Calculated properties

Crystal  Space group  System  Functional  Remark  Result
bare rutile TiO2(110)  -  ordered monolayer of the sulfonic acid C4H10O3S (R-SO3H → RSO3* + H*, R = butyl, H* on a surface anion)  r²SCAN+rVV10 on rev-vdW-DF2 geometries  not checked against measurements; sensitive to the slab's thickness; a small difference, which magnifies errors; at one density or more, not every molecule is bonded to the surface; at one density or more, protons moved, so the layer isn't quite the equation's product  reaction energy per added molecule (on going from 3.49 to 5.23 per nm², negative if favourable) -1.0 eV
α-cristobalite SiO$_2$(101) surface with 4.9 single silanol groups per nm²  -  band of the antisymmetric deformation of CH3 bonded to O (4 modes per cell) at the reacting site after the step O-Hf(OMe)3* + H2O → O-Hf(OH)(OMe)2* + MeOH (earlier: Hf(OMe)4 monomer binds at O-H and loses OMe as MeOH), computational cell 1.6 nm² in area  DFT (PBEsol)  not checked against measurements; the product may have lower forms  infrared intensity (per cell, field normal to the surface) 4.9 km/mol
clean W(110)  -  ordered monolayer of the carboxylic acid C11H5F17O2 (R-COOH → RCOO* + ½ H2, R = 1H,1H,2H,2H-perfluorodecyl), coverage 2.83 molecules nm⁻², 1 per surface cell  rev-vdW-DF2  a carboxylate has bent over, and binds through its carbon too  mean number of bonds to the surface 6 per molecule; mean bond length from the molecule's C to the surface's W 2.49 Å
4H-SiC  -  pair made of a C self-interstitial and Sc at the Si position (C$_\text{i}$–Sc$_\text{Si}$), k configuration on the Si sublattice, M(q = +1) = 0 μ_B, M(q = 0) = 1 μ_B  HSE06 hybrid DFT  such values missed their lab check  relaxation energy (charge +1, from the geometry of charge 0) 0.74 eV; Huang Rhys factor (charge +1, from the geometry of charge 0) 18; effective phonon energy (charge +1, along the +1/0 configuration coordinate) 38 meV; relaxation energy (charge 0, from the geometry of charge +1) 0.71 eV; Huang Rhys factor (charge 0, from the geometry of charge +1) 14; effective phonon energy (charge 0, along the +1/0 configuration coordinate) 45 meV
zinc-blende InSb  F-43m  I on Sb's site, with the pure elements as reservoirs  rev-vdW-DF2 with HSE06 band edges  an unsure finite-size correction; not checked against measurements  formation energy with Fermi level in mid gap 0.05 eV; most stable charge with Fermi level in mid gap 2 e
fluorinated (110) face of rutile-phase SnO$_2$ carrying 9.3 fluorine atoms per square nanometer  -  reaction Sn(OCH3)2* + F* + Si(CH3)3(OCH3)(g) → Sn(OCH3)3* + SiF(CH3)3(g) at a top Sn atom (originally bonded to 5 O and 1 F), periodic surface cell, 1.29 nm² in area  RPBE//r²SCAN+rVV10  not checked against measurements; a state may be metastable; sensitive to the slab's thickness; the last uptake includes an O atom's return to its site  reaction energy of the ligand's uptake -0.36 eV
Ru(0001), with a quarter layer of O in hcp hollows (2×2)  -  band of the Ti-Cl stretch of Cl bonded to Ti (one mode per cell) at the reacting site after the step TiCl4 → TiCl3* + Cl*, computational cell 1.0 nm² in area  rev-vdW-DF2  not checked against measurements; the product may have lower forms  infrared intensity (per cell, field normal to the surface) 36 km/mol
Ni  Fm$\bar{3}$m, cubic  shear plane (110), shear direction [001], remaining stresses zero  r2SCAN meta-GGA  past the first instability in PBEsol  true shear stress (at 35% shear strain) 29.7 GPa
Zr at the Mo(110)/bcc Ta(110) coincidence interface  -  solute coverage 1 atom per 0.63 nm², 9:8 coincidence cell, 19.5° rotation, Ta strained 1.1% and 1.1%  r2SCAN meta-GGA  this method missed its lab check; an idealized interface, with no sites tried inside the Ta; an atom of the conductor has entered the other material  Rice-Wang change in the work of separation per solute atom (negative if embrittling) (solute on the Mo fracture surface) -1.14 eV; change in the work of separation per area (solute on the Mo fracture surface) -0.29 J/m²
O vacancy near the interface of SiO$_2$ on the polar faces of 4H-SiC  -  2.6 Å into the amorphous SiO2 from interface 2, the C face, (000-1), of 4H-SiC against SiO2, total charge 0, reaction: Si-Si + H2 → Si-H + H-Si  r2SCAN meta-GGA  one path at one site in one model; only H's modes are counted; not checked against measurements  zero-point correction to the forward barrier (with hydrogen) 0.051 eV; zero-point correction to the forward barrier (with deuterium) 0.036 eV; zero-point correction to the reverse barrier (with hydrogen) -0.121 eV; zero-point correction to the reverse barrier (with deuterium) -0.085 eV; zero-point correction to the reaction energy (with hydrogen) 0.172 eV; zero-point correction to the reaction energy (with deuterium) 0.121 eV
Si$_2$CN$_4$  Aea2, orthorhombic  Sb at the C position (SbC)  HSE06 hybrid DFT  -  distance from the Sb atom to its nearest neighbour, N (charge +1) 1.93 Å; displacement of the Sb atom from the lattice site (charge +1) 1.48 Å; distance from the Sb atom to its nearest neighbour, N (charge 0) 1.94 Å; displacement of the Sb atom from the lattice site (charge 0) 1.08 Å; distance from the Sb atom to its nearest neighbour, N (charge -1) 1.90 Å; displacement of the Sb atom from the lattice site (charge -1) 0.95 Å
monoclinic ZrO2  P21/c  Cl on O's site next to Nb on Zr's site, charge +1, spin 1/2, on the O site with 3 Zr at a mean 2.09 Å, about C1 symmetry, nucleus: Nb with 6 O at 2.03 to 2.20 Å and 1 Cl at 2.37 Å, part of the defect and with the most spin  DD-PBE0 on HSE06 geometries  not checked against measurements  quadrupole coupling eQVzz/h of ⁹³Nb 72.3 MHz
B in place of Si at the coincidence heterointerface of tetragonal MoSi$_2$(110) and O-terminated trigonal α-quartz SiO$_2$(0001)  -  1.59 nm² of interface per solute atom, surface cell ratio 9:7, relative rotation 19°, residual SiO$_2$ strain 4.4% / 4%  r2SCAN meta-GGA  this method missed its lab check; an idealized interface, with no sites tried inside the SiO2; the partner has distorted; the fracture surfaces are metastable; a lower, rearranged form isn't counted; the conductor would break within itself first; the bare oxygen-rich face may have a lower form  Rice-Wang change in the work of separation per solute atom (negative if embrittling) (solute on the MoSi2 fracture surface) 0.16 eV; change in the work of separation per area (solute on the MoSi2 fracture surface) 0.02 J/m²
β-Si3N4(0001) with 6.0 NH2 and 6.0 NH per nm²  -  band of the symmetric N-H stretch of weakly hydrogen-bonded NH2 bonded to Hf and Si (the higher in wavenumber of 2 such; one mode per cell) at the reacting site after the step N-HfCl2(NH2)* + NH3 → N-HfCl(NH2)2* + HCl (earlier: HfCl4 binds at N-H and loses Cl as HCl, then NH3 replaces the grafted group's Cl with NH2, releasing HCl), 1.5 nm² cell  r²SCAN+rVV10  not checked against measurements; the product may have lower forms  infrared intensity (per cell, field normal to the surface) 0.8 km/mol
initially unpassivated rhodium (100) surface with bromine adsorbed to an areal density of 13.9 atoms/nm²  -  reaction Br(g) → Br(surface), periodic surface cell, 1.15 nm² in area  rev-vdW-DF2//r²SCAN+rVV10  r2SCAN+rVV10 missed its lab check; a rebuilt layer, which a real surface needn't reach; its electronic state is in doubt  mean reaction energy (from zero up to this coverage) -2.48 eV
gas-phase formation of Si(OH)$_4$ and CH$_4$ from Si(CH$_3$)(OH)$_3$ and H$_2$O by protonolysis  -  -  ωB97X-D3(BJ)  -  reaction entropy at 298 K and 1 bar -30.9 J/(mol K); zero-point contribution to the reaction enthalpy 3.9 kJ/mol
regular Si–Si bond with an extra S near the interface of SiO$_2$ on Si$_{0.75}$Ge$_{0.25}$(001) strained to the silicon lattice  -  within Si$_{0.75}$Ge$_{0.25}$, 1.6 Å from interface no. 1  HSE06 hybrid DFT  one site in one model; not checked against measurements  passivation reaction energy (negative if exothermic) exchanging atoms with orthorhombic S8 (Fermi level at mid-gap of Si0.75Ge0.25) -0.65 eV; passivation reaction energy (negative if exothermic) from H2S, releasing H2 (Fermi level at mid-gap of Si0.75Ge0.25) -0.23 eV
gas-phase dissociation Hdmap⁺ → CH3CH(CH2)OH + NMe2⁺ (rearranged)  -  parent molecule: 1-dimethylamino-2-propanol  ωB97M-V//ωB97X-D3(BJ)  not checked against measurements  dissociation energy at 0 K 1.66 eV
a shorted capacitor of wurtzite Al0.67Sc0.33N (0001) between Pt(111) electrodes  -  8 cation planes thick, ordered alloy with zigzag chains of the rarer cation, fcc Pt strained to fit the film, abrupt single-domain model, with Hf in place of all the outermost cations at its top interface, at the bottom electrode  r²SCAN+rVV10  this method missed its lab check; includes any change in the interface's bonding  change in the electron barrier on polarization switching (pointing away from the electrode minus toward it) -0.35 eV; effective screening length -0.015 Å
GaAs  -  pair made of a vacancy on the As sublattice and Se at the As position (VAs–SeAs), net magnetization 1 μB (q = -1), 0 μB (q = -2), metastable geometry for q = -1  HISS  one charge is never the lowest (negative U); the same atoms are lower as another defect; it has rearranged away from the named sites  mass-weighted displacement ΔQ between the charge states (-1/-2) 2.23 amu^½ Å; largest displacement of an atom between the charge states (-1/-2) 0.12 Å
MgZnO2 (Pmc21) with Sb on 12.5% of the Zn sites (2.6×10²¹ cm⁻³)  -  ordered alloy, periodic array of neutral dopants, at the undoped r2SCAN lattice, a competing form, site symmetry m  r2SCAN meta-GGA  not checked against measurements  energy relative to the preferred form with site symmetry m 0.18 eV; mean nearest-neighbor distance of Sb 2.218 Å; shortest nearest-neighbor distance of Sb 2.204 Å; longest nearest-neighbor distance of Sb 2.240 Å; displacement of Sb from the lattice site 0.31 Å
amorphous gallium zinc oxide with an atomic Ga:Zn ratio of 1:1  -  O atom (bonded to 2 Ga and 1 Zn; 2.88 Å from the defect) at an O vacancy holding two H (charge +2; as one H on metal and a hydroxyl; the missing O was bonded to 2 Ga and 1 Zn; nearest metals Ga at 1.8 Å, Zn at 2.2 Å, Ga at 2.9 Å, Zn at 3.1 Å and Ga at 3.2 Å)  r2SCAN meta-GGA  such values missed their lab check; a learned potential made the glass  quadrupole coupling C_Q of ¹⁷O 5.88 MHz; field-gradient asymmetry η 0.18
the aqueous oxidation of the Si-As bond of SiH2(OH)-AsH2 (a cluster model of arsenic-doped silicon) by peracetic acid with HF  -  3 further explicit waters, etchant at 1 mol/L, its parts already together, an alternative to the lowest path found, multistep oxidation  ωB97M-V/SMD//B3LYP-D4  this method missed its lab check; rough, as a constrained structure stands in for a saddle  Gibbs energy barrier at 25 °C (largest rise from the reactants or any minimum reached first) 90.3 kJ/mol
the gas-phase ligand exchange WH(O)F3 + SiH4 → WH2(O)F2 + SiH3F  -  -  ωB97X-D3(BJ) (ωB97X-V for some structures)  -  activation entropy at 298 K and 1 bar (from separated reactants, singlet path) -146.5 J/(mol K); zero-point contribution to the activation enthalpy (from separated reactants, singlet path) 8.9 kJ/mol